Calculated properties

With rev-vdW-DF2//r2SCAN+rVV10, we obtain for the reaction O-H* + Hf(NMe2)4 → O-Hf(NMe2)3* + HNMe2 (Hf(NMe2)4 = tetrakis(dimethylamido)hafnium) at a full inhibitor layer of HCOOH (bound by HCOOH + OH* → CHO2* + H2O; 6.7 per nm²), less one molecule per cell, on amorphous HfO2 with 6.7 OH per nm² (1.19 nm² cell) (remark: not checked against measurements; a lower path may exist; an unconfirmed saddle; one patch of a glass that a learned potential made; other bonds change too; the inhibitors move aside, over an unknown barrier) a transition-state energy (relative to the separated reactants) of -0.78 eV and an activation barrier (from the adsorbed state) of 0.26 eV.
With rev-vdW-DF2//r2SCAN+rVV10, we obtain for the reaction CoCp(CO)2 → C7H4CoO2* + H* (by C-H scission; CoCp(CO)2 = dicarbonyl(cyclopentadienyl)cobalt) on bare Cu(111) slab (slab cell with a surface area of 0.88 nm²) (remark: not checked against measurements) a reaction energy (from the separated reactants to the adsorbed products) of -0.55 eV.
With RPBE//r2SCAN+rVV10, we obtain for the reaction C8H11O2Si* + H2 → C8H12O2Si + H* at a full inhibitor layer of trimethoxy(phenyl)silane (bound by SiPh(OMe)3 → SiC8H11O2* + CH3O*; 1.1 per nm²) on bare TiN(100) slab (slab cell with a surface area of 1.78 nm²) (remark: r2SCAN+rVV10 missed its lab check on layers' densities and losses; other bonds change too) a reaction energy (from the separated reactants to the separated products) of -0.02 eV.
Calculations on the reaction RuCp2 → Ru(C5H5)* + C5H5* (opening one of the surface's Si-Si bonds; RuCp2 = bis(cyclopentadienyl)ruthenium) on Si(100)-2×1:Cl, with a single Cl on every dimer atom (10 Pa gas pressure, 1.18 nm² cell) with transition-state theory on r2SCAN+rVV10 (remark: this method missed its lab check on sticking probabilities; the product can fall back, so it assumes a further step that takes 1 s; with estimated vibrations) yield a log10 of the net rate per site in s⁻¹, ignoring competing reactions (150 °C) of -49.6, a log10 of the net rate per site in s⁻¹, ignoring competing reactions (250 °C) of -42.7, a log10 of the net rate per site in s⁻¹, ignoring competing reactions (350 °C) of -37.9 and a log10 of the net rate per site in s⁻¹, ignoring competing reactions (450 °C) of -34.5.
Calculations on the reaction O-H* + InCp → O-In* + CpH (InCp = (cyclopentadienyl)indium) at a full inhibitor layer of (dimethylamino)trimethylsilane (bound by SiMe3(NMe2) + H* → SiC3H9* + C2H7N; 2.7 per nm²) on a-Al2O3 slab with 7.2 surface OH per nm² (10 Pa gas pressure, 1.11 nm² cell) with transition-state theory on optB88-vdW//r2SCAN+rVV10 (remark: not checked against measurements; one patch of a glass that a learned potential made; the slab has a lower form; with estimated vibrations) yield a log10 of the net rate per site in s⁻¹, ignoring competing reactions (150 °C) of -1.4, a log10 of the net rate per site in s⁻¹, ignoring competing reactions (250 °C) of -1.1 and a log10 of the net rate per site in s⁻¹, ignoring competing reactions (350 °C) of -0.8.
With r2SCAN+rVV10, we obtain for the reaction O-H* + Ru(tmm)(CO)3 → O-Ru(CO)3(tmm·H)* (Ru(tmm)(CO)3 = tricarbonyl(trimethylenemethane)ruthenium) on α-cristobalite SiO2(101) slab terminated by single silanols at a coverage of 4.9 nm⁻² (slab cell with a surface area of 1.63 nm²) (remark: this method missed its lab check on barriers; the saddle may be that of another motion) an activation barrier (from the adsorbed state) of 1.10 eV and a transition-state energy (relative to the separated reactants) of 0.51 eV.
With transition-state theory on rev-vdW-DF2//r2SCAN+rVV10, we obtain for the reaction HfCp(OMe)3 → C8H13HfO3* + H* (by C-H scission, with the H going to the surface's N; HfCp(OMe)3 = (cyclopentadienyl)trimethoxohafnium) on clean distorted cubic-phase TaN(100) (10 Pa gas pressure, 1.54 nm² cell) (remark: this method missed its lab check on sticking probabilities; a structure isn't fully relaxed; its electronic state is in doubt; the ideal slab's distortion is peculiar to this cell; the product can fall back, so it assumes a further step that takes 1 s) a log10 of the net rate per site in s⁻¹, ignoring competing reactions (150 °C) of -8.3, a log10 of the net rate per site in s⁻¹, ignoring competing reactions (250 °C) of -6.9, a log10 of the net rate per site in s⁻¹, ignoring competing reactions (350 °C) of -5.9 and a log10 of the net rate per site in s⁻¹, ignoring competing reactions (450 °C) of -5.1.
Calculations on Mo(CO)6 adsorbed on hydroxylated (0001) surface of wurtzite ZnO with 5.6 bridging OH groups per nm² (slab cell with a surface area of 1.08 nm²) with r2SCAN+rVV10 (remark: the polar slab has an unscreened field) yield a shortest distance from the molecule's O to the surface's Zn of 3.00 Å and a net Bader charge of the adsorbed molecule of -0.06 e.
Calculations on tetrakis(dimethylamido)hafnium adsorbed on bare TiC(100) slab (slab cell with a surface area of 1.21 nm²) with transition-state theory on optB88-vdW//r2SCAN+rVV10 (remark: not checked against measurements) yield a Arrhenius activation energy of molecular desorption (250 °C) of 2.42 eV, a log10 of the rate constant of molecular desorption in s⁻¹ (150 °C) of -5.1, a log10 of the rate constant of molecular desorption in s⁻¹ (250 °C) of 0.4, a log10 of the rate constant of molecular desorption in s⁻¹ (350 °C) of 4.2 and a log10 of the rate constant of molecular desorption in s⁻¹ (450 °C) of 6.8.
With transition-state theory on rev-vdW-DF2//r2SCAN+rVV10, we obtain for the reaction O-[C3H9Si]* + Ru(EtCp)2 → O-Ru(EtCp)* + [C3H9Si]EtCp (Ru(EtCp)2 = bis(ethylcyclopentadienyl)ruthenium) at a full inhibitor layer of (dimethylamino)trimethylsilane (bound by SiMe3(NMe2) + H* → SiC3H9* + C2H7N; 3.3 per nm²) on OH/H-terminated Si0.5Ge0.5(100) (Si-OH and Ge-H on every dimer, alternating from side to side along the row) (10 Pa gas pressure, 1.22 nm² cell) (remark: not checked against measurements; from a constrained structure, not a true saddle; one random arrangement of the alloy; with estimated vibrations) a log10 of the rate constant of the reaction from the adsorbed state in s⁻¹ (250 °C) of -50.0.
With transition-state theory on rev-vdW-DF2//r2SCAN+rVV10, we obtain for the reaction C2H3O2* + H2O → AcOH + OH* at a full inhibitor layer of acetic acid (bound by AcOH → C2H3O2* + ½ H2; 7.2 per nm²) on bare Pt(111) slab (10 Pa gas pressure, 1.67 nm² cell) (remark: r2SCAN+rVV10 missed its lab check on layers' densities and losses; a higher saddle may lie on the way) a log10 of the reverse rate constant in s⁻¹ (250 °C) of 6.1 and a log10 of the reaction probability per collision (250 °C) of -6.6.
With transition-state theory on optB88-vdW//r2SCAN+rVV10, we obtain for the reaction HfCl4 → HfCl3* + Cl* at a full inhibitor layer of butanethiol (bound by BuSH → C4H9S* + ½ H2; 5.0 per nm²), less one molecule per cell, on Mo(110) surface covered by half a monolayer of oxygen on triply coordinated sites in a (2×1) pattern (10 Pa gas pressure, 1.82 nm² cell) (remark: not checked against measurements; from a constrained structure, not a true saddle; the inhibitors move aside, over an unknown barrier; the reference layer relaxed to a lower form; the top may be a constrained point on the way into the layer; with estimated vibrations) a log10 of the rate constant of the reaction from the adsorbed state in s⁻¹ (250 °C) of 10.8.
Calculations on tetrakis(dimethylamido)molybdenum adsorbed on a full inhibitor layer of aniline (bound by aniline → C6H6N* + ½ H2; 2.7 per nm²), less one molecule per cell, on bare W(110) slab (slab cell with a surface area of 1.48 nm²) with rev-vdW-DF2//r2SCAN+rVV10 (remark: not checked against measurements; its electronic state is in doubt) yield a molecular adsorption energy (negative if bound) of -0.83 eV.
Calculations on the reaction [C2H3O2]* + MoCl5 → Cl* + [C2H3O2]MoCl4* at a full inhibitor layer of acetic acid (bound by AcOH + OH* → C2H3O2* + H2O; 5.7 per nm²) on Co native oxide surface model: wurtzite CoO(0001), 5.7 OH/nm², all bridging (10 Pa gas pressure, 1.40 nm² cell) with transition-state theory on HSE06-D3(BJ)//r2SCAN+rVV10 (remark: not checked against measurements; from a constrained structure, not a true saddle; its electronic state is in doubt; other bonds change too; the top may be a constrained point on the way into the layer; with estimated vibrations) yield a log10 of the reverse rate constant in s⁻¹ (400 °C) of 4.8.
Calculations on the reaction HfCp2Me2 → C12H15Hf* + H* (by C-H scission; HfCp2Me2 = bis(cyclopentadienyl)dimethylhafnium) on bare Co(0001) slab (10 Pa gas pressure, 0.84 nm² cell) with transition-state theory on r2SCAN+rVV10 (remark: this method missed its lab check on sticking probabilities; crowded by its periodic images) yield a Arrhenius activation energy of the reaction from the adsorbed state (250 °C) of 0.13 eV, a log10 of the prefactor of the reaction from the adsorbed state in s⁻¹ (250 °C) of 12.3, a log10 of the rate constant of the reaction from the adsorbed state in s⁻¹ (250 °C) of 11.1 and a log10 of the reaction probability per collision (250 °C) of 0.0.
Calculations on the reaction C5H7O2* + H2O → Hacac + OH* at a full inhibitor layer of acetylacetone (enol) (bound by Hacac → C5H7O2* + H*; 2.6 per nm²) on bare C54-TiSi2(001) (1.57 nm² cell) with RPBE//r2SCAN+rVV10 (remark: r2SCAN+rVV10 missed its lab check on layers' densities and losses; includes a rearrangement of the surface; the slab has a lower form) yield an activation barrier (from the adsorbed state) of 0.34 eV.